Computed values

Calculations on CuZrSe2 (space group P-3m1) (on the lattice of LiZrSe2) with r2SCAN yield a resistivity times mean free path, ρλ (in the basal plane) of 12.52 10⁻¹⁶ Ω m² and a resistivity times mean free path, ρλ (along c) of 91.68 10⁻¹⁶ Ω m².
Calculations on Al₂AgAu₂Sr (space group P3̄m1, trigonal) with PBEsol yield a resistivity times mean free path, ρλ (in the basal plane) of 12.11 10⁻¹⁶ Ω m², a resistivity times mean free path, ρλ (along c) of 82.20 10⁻¹⁶ Ω m², a Poisson's ratio (Hill average) of 0.296, a longitudinal speed of sound in a polycrystal of 3.771 km/s, a transverse speed of sound in a polycrystal of 2.031 km/s and an elastic Debye temperature of 246.0 K.
With PBEsol, we obtain for Zn₂Rh₃Sr (space group P6/mmm, hexagonal) a resistivity times mean free path, ρλ (in the basal plane) of 14.14 10⁻¹⁶ Ω m², a resistivity times mean free path, ρλ (along c) of 12.70 10⁻¹⁶ Ω m², a Poisson's ratio (Hill average) of 0.315, a longitudinal speed of sound in a polycrystal of 4.908 km/s, a transverse speed of sound in a polycrystal of 2.550 km/s and an elastic Debye temperature of 330.1 K.
Calculations on Zn₂Ag₃La (space group P6/mmm, hexagonal) with PBEsol yield a resistivity times mean free path, ρλ (in the basal plane) of 18.18 10⁻¹⁶ Ω m², a resistivity times mean free path, ρλ (along c) of 8.306 10⁻¹⁶ Ω m², a Poisson's ratio (Hill average) of 0.316, a longitudinal speed of sound in a polycrystal of 4.071 km/s, a transverse speed of sound in a polycrystal of 2.110 km/s and an elastic Debye temperature of 262.0 K.
With r2SCAN, we obtain for InTi (space group P4/mmm, tetragonal) (on the lattice of TiAl) a resistivity times mean free path, ρλ (in the basal plane) of 9.618 10⁻¹⁶ Ω m² and a resistivity times mean free path, ρλ (along c) of 14.73 10⁻¹⁶ Ω m².
Calculations on fluorite-type CoSi2 (space group Fm-3m) (-1% biaxial strain in the (111) plane) with LDA yield a resistivity times mean free path, ρλ (in the basal plane) of 8.988 10⁻¹⁶ Ω m², a resistivity times mean free path, ρλ (along c) of 9.234 10⁻¹⁶ Ω m², an energy relative to the unstrained cell of 2.890 meV/atom and a mean in-plane stress, positive in tension of -3.623 GPa.
With LDA, we obtain for AlAgTe₂ (space group R3̄m, rhombohedral) a resistivity times mean free path, ρλ (in the basal plane) of 22.75 10⁻¹⁶ Ω m² and a resistivity times mean free path, ρλ (along c) of 19.78 10⁻¹⁶ Ω m².
With optPBE-vdW, we obtain for WRh2Al (space group I4/mmm) a resistivity times mean free path, ρλ (in the basal plane) of 7.658 10⁻¹⁶ Ω m² and a resistivity times mean free path, ρλ (along c) of 9.577 10⁻¹⁶ Ω m².
Calculations on NiVTi (space group I4mm, tetragonal) (on the lattice of TiNbNi) with PBEsol yield a resistivity times mean free path, ρλ (in the basal plane) of 11.51 10⁻¹⁶ Ω m² and a resistivity times mean free path, ρλ (along c) of 13.24 10⁻¹⁶ Ω m².
With PBEsol, we obtain for Co2AlGa2 (space group P-3m1) a resistivity times mean free path, ρλ (in the basal plane) of 7.789 10⁻¹⁶ Ω m², a resistivity times mean free path, ρλ (along c) of 9.642 10⁻¹⁶ Ω m², a Poisson's ratio (Hill average) of 0.286, a longitudinal speed of sound in a polycrystal of 5.992 km/s, a transverse speed of sound in a polycrystal of 3.282 km/s and an elastic Debye temperature of 460.6 K.
With SG4, we obtain for Al₂Ni (space group P3̄m1, trigonal) a resistivity times mean free path, ρλ (in the basal plane) of 9.867 10⁻¹⁶ Ω m² and a resistivity times mean free path, ρλ (along c) of 9.138 10⁻¹⁶ Ω m².
With PBEsol, we obtain for GaPt₄Si (space group P4/mmm, tetragonal) a resistivity times mean free path, ρλ (in the basal plane) of 17.60 10⁻¹⁶ Ω m², a resistivity times mean free path, ρλ (along c) of 16.84 10⁻¹⁶ Ω m², a Poisson's ratio (Hill average) of 0.341, a longitudinal speed of sound in a polycrystal of 4.526 km/s, a transverse speed of sound in a polycrystal of 2.222 km/s and an elastic Debye temperature of 297.0 K.
With PBEsol, we obtain for Y3Rh2Ag (space group P4/mmm) a resistivity times mean free path, ρλ (in the basal plane) of 11.71 10⁻¹⁶ Ω m², a resistivity times mean free path, ρλ (along c) of 15.76 10⁻¹⁶ Ω m², a Poisson's ratio (Hill average) of 0.372, a longitudinal speed of sound in a polycrystal of 4.135 km/s, a transverse speed of sound in a polycrystal of 1.864 km/s and an elastic Debye temperature of 228.3 K.
With r2SCAN, we obtain for Ti2SbS (space group R3m) a resistivity times mean free path, ρλ (in the basal plane) of 12.80 10⁻¹⁶ Ω m² and a resistivity times mean free path, ρλ (along c) of 13.92 10⁻¹⁶ Ω m².
With SOGGA, we obtain for AlIrTa (space group I4mm, tetragonal) a resistivity times mean free path, ρλ (in the basal plane) of 11.83 10⁻¹⁶ Ω m² and a resistivity times mean free path, ρλ (along c) of 10.06 10⁻¹⁶ Ω m².
With PBEsol, we obtain for PdRu (space group R3̄m, rhombohedral) a resistivity times mean free path, ρλ (in the basal plane) of 4.859 10⁻¹⁶ Ω m² and a resistivity times mean free path, ρλ (along c) of 4.409 10⁻¹⁶ Ω m².